[DFT-r2SCAN] MgTiCo2 [P4/mmm]: T_N = 303 K, T_ord (mean field) = 376 K, Weiss constant θ = 3.8 K, bandwidth of the spin-wave dispersion = 391 meV, maximum magnon velocity = 100 km/s, minimum spin-wave velocity = 59 km/s
[DFT-r2SCAN] terbium on an aluminum nitride (000-1) substrate: interface energy E_int = 0.06 J m⁻²